Computed values

double perovskite Ca₂InSbO₆, for T = 300 K by r²SCAN => κ_ph ∥ a 5.0 W/mK, κ_L,b 4.9 W/mK, lattice thermal conductivity along [001] 5.2 W/mK
columbite-(Mn) (MnNb₂O₆), for T = 600 K by r²SCAN+U => lattice component of thermal conductivity (κ_l) 3.0 W/mK, κ_lat without phonon-isotope scattering 3.0 W/mK, lattice thermal conductivity at a crystallite size of 100 nm 2.6 W/mK, thermal diffusivity α (lattice only) 0.92 mm²/s, heat capacity at constant volume (C_v) 3.24 MJ/(m³ K), heat-capacity-weighted anharmonic linewidth (% of frequency) 4.3
CoAuS₂ (P6₃/mmc, #194), for T = 300 K by r²SCAN => lattice component of thermal conductivity (κ_l) 35 W/mK, κ_lat without phonon-isotope scattering 36 W/mK, lattice thermal conductivity at a crystallite size of 100 nm 17 W/mK, thermal diffusivity α (lattice only) 17 mm²/s, heat capacity at constant volume (C_v) 2.12 MJ/(m³ K), heat-capacity-weighted anharmonic linewidth (% of frequency) 1.9
CaMnSn (P4/nmm, #129), for T = 300 K by r²SCAN => κ_ph ∥ a 5.0 W/mK, κ_L,b 5.0 W/mK, lattice thermal conductivity along [001] 3.4 W/mK
MoO₃ (P6₃, #173), for T = 600 K by r²SCAN => lattice component of thermal conductivity (κ_l) 3.9 W/mK, κ_lat without phonon-isotope scattering 3.9 W/mK, lattice thermal conductivity at a crystallite size of 100 nm 3.1 W/mK, thermal diffusivity α (lattice only) 1.3 mm²/s, heat capacity at constant volume (C_v) 3.06 MJ/(m³ K), heat-capacity-weighted anharmonic linewidth (% of frequency) 4.0
defect chalcopyrite HgGa₂S₄, for T = 300 K by r²SCAN => κ_ph ∥ a 2.4 W/mK, κ_L,b 2.4 W/mK, lattice thermal conductivity along [001] 2.3 W/mK
FeCrO₃ (R3̄, #148), for T = 600 K by r²SCAN+U => κ_ph ∥ a 7.5 W/mK, κ_L,b 7.5 W/mK, lattice thermal conductivity along [001] 7.2 W/mK
MgAlON (Pca21), at 300 K by r²SCAN => lattice component of thermal conductivity (κ_l) 69 W/mK, κ_lat without phonon-isotope scattering 73 W/mK, lattice thermal conductivity at a crystallite size of 100 nm 33 W/mK, thermal diffusivity α (lattice only) 28 mm²/s, heat capacity at constant volume (C_v) 2.48 MJ/(m³ K), heat-capacity-weighted anharmonic linewidth (% of frequency) 0.34